[r2SCAN + spin-orbit coupling] SrMg2O3 [Immm, orthorhombic]: valence spin splitting = 0.00 meV, valence spin splitting coefficient α = 0.00 eV Å, conduction spin splitting = 0.00 meV, conduction spin splitting coefficient α = 0.00 eV Å
[r²SCAN] Ir2In2Ga [Ibam, orthorhombic]: nearest neighbours (Ga–Ga) = 2.51 Å, nearest neighbours (Ir–Ga) = 2.52 Å, nearest neighbours (Ir–In) = 2.70 Å
[r2SCAN+rVV10] Ba2CaSnTe4 [P2/m, monoclinic]: distance to the next valence band = 0.54 eV
[r²SCAN] Zr4O [Cmce, orthorhombic]: absorption of a small sphere in water (400 to 700 nm) = 15 μm²/μm³, absorption of a small sphere in water (700 to 1350 nm) = 4.3 μm²/μm³
[r²SCAN] VNiIr2 [P4/mmm, tetragonal]: states at the Fermi level = 0.87 per eV per atom
[r²SCAN] Cs2CaCuBr5 [Cmc21, orthorhombic]: r2SCAN gap without the coupling = 2.61 eV
[r²SCAN] RhAuZn [P63/mmc, hexagonal]: colour CIELAB (L*) = 81, colour CIELAB (a*) = 2, colour CIELAB (b*) = 5, colour CIELAB (C*) = 5
[r²SCAN] Cu5GaSi [Cmcm, orthorhombic]: mean Bader basin volume (Cu) = 12.1 Å³, mean Bader basin volume (Ga) = 13.5 Å³, mean Bader basin volume (Si) = 13.4 Å³
[HSE] TlAlO2 [R32, rhombohedral]: theoretical band gap = 3.4 eV
[r2SCAN+rVV10] C10H8CaF4O6 [C2/c]: volume = 12 Å³ per atom
[r²SCAN] Y2NiRuZn [Imm2]: nearest neighbours (Ni–Ru) = 2.50 Å, nearest neighbours (Ni–Zn) = 2.54 Å, nearest neighbours (Y–Ni) = 2.83 Å
[r²SCAN] HfTiGe2Sb2 [P4mm, tetragonal]: unscreened plasma energy of free electrons = 4.21 eV, least unscreened plasma energy over polarisations = 2.46 eV, lowest plasmon = 17.88 eV, sunlight absorbed by an opaque piece = 48 %, daylight through a 10 nm film = 17 %, width of hyperbolic range = 0.00 eV
[r²SCAN] Pt3Ga [P4/mbm, tetragonal]: resistivity times mean free path along worst axis = 18.6 ×10⁻¹⁶ Ω m²
[r²SCAN] Pd2AuAl [P4/mmm, tetragonal]: states at Fermi level with spin-orbit coupling = 0.31 per eV per atom
[r²SCAN] Y2Ni2Ga [C2/c, monoclinic] (remark: metallic, and in good metals electrons carry most of the heat): bulk over shear modulus = 2.66, longitudinal sound speed = 4.69 km/s, transverse sound speed = 2.35 km/s, mean sound speed = 2.63 km/s, Debye temperature = 297 K, minimum lattice thermal conductivity = 0.75 W/(m K)
[r²SCAN] IrZn [C2/m]: bulk modulus = 215 GPa
[r2SCAN+rVV10] CH8BLiN2O [C2/c, monoclinic]: volume = 9 Å³ per atom
[r2SCAN+rVV10] LiNO2·H2O [P21/c]: hole mass (normal to the ab plane) = 3.6 m_e, hole mass (along a) = 14 m_e, hole mass (along b) = 29 m_e
[r²SCAN] Nb2Fe5GeB2 [P4/mbm, tetragonal]: electrons per atom (filled shells, Ge 4p) = 3.0, band centre from the Fermi level (filled shells, Ge 4p) = -4.39 eV, electrons per atom (filled shells, B 2p) = 2.7, band centre from the Fermi level (filled shells, B 2p) = -4.21 eV
[r²SCAN] Ba4SnF10 [I4/m]: gap slope with pressure = -18.0 meV/GPa, theoretical gap slope with log volume = 1.16 eV, theoretical least direct gap slope with log volume = 1.00 eV, hydrostatic bulk modulus = 64.1 GPa
[r²SCAN] CeNCl [P4/nmm, tetragonal]: electron mass (in the ab plane) = 15 m_e
[r²SCAN] Ca3MgNp2N6 [C2/m, monoclinic]: effective density of valence states at 300 K = 2.5e+20 per cm³, distance to the next valence band of its spin = 0.04 eV, distance to the valence top of the other spin = 0.79 eV
[r²SCAN] FeNi2Al3 [P4/mmm, tetragonal]: colour CIELAB (L*) = 77, colour CIELAB (a*) = -4, colour CIELAB (b*) = 13, colour CIELAB (C*) = 14
[r²SCAN] Pb3(PO4)2 [C2/c, monoclinic]: energy above hull = 0.0 meV/atom, cohesive energy = 4.99 eV/atom, density = 6.80 g/cm³, formation energy with spin-orbit coupling = -1.988 eV/atom [lab value: density = 7.43 g/cm³ (low-temperature monoclinic, single crystal, X-ray density), formation enthalpy = -620.3 kcal/mol (single crystal, 298 K)]
[r²SCAN] La2GdMg3Rh2Pt [Amm2, orthorhombic]: magnetisation = 0.43 T, spin polarisation at Fermi level = 5 %
[r2SCAN+rVV10] C14H11NO [P21]: bulk modulus = 12 GPa
[r²SCAN] Li5Cr2N5 [P-1, triclinic]: plasma frequency = 0.51 eV, rms Fermi velocity = 1.15 ×10⁵ m/s, resistivity times mean free path = 251 ×10⁻¹⁶ Ω m², lowest plasma frequency = 0.27 eV, highest plasma frequency = 0.74 eV, resistivity times mean free path along best axis = 131 ×10⁻¹⁶ Ω m²
[r2SCAN+U] BaCaTiF7 [P21/c, monoclinic]: nearest neighbours (Ti–F) = 1.90 Å, nearest neighbours (Ca–F) = 2.22 Å, nearest neighbours (Ba–F) = 2.60 Å
[r2SCAN+rVV10] C11H8IN3O [P-1, triclinic]: electrons per atom (filled shells, C 2p) = 2.6, band centre from the valence band top (filled shells, C 2p) = -5.28 eV, electrons per atom (filled shells, H 1s) = 0.6, band centre from the valence band top (filled shells, H 1s) = -6.41 eV, electrons per atom (filled shells, O 2p) = 4.6, band centre from the valence band top (filled shells, O 2p) = -3.52 eV
[r2SCAN+rVV10] SrCa2YTe4 [P2/m, monoclinic]: bulk modulus = 46 GPa
[r²SCAN] MgCoNi2C [P4/mmm, tetragonal]: density = 6.49 g/cm³
[r²SCAN] Y2SeS [R3m]: volume = 23 Å³ per atom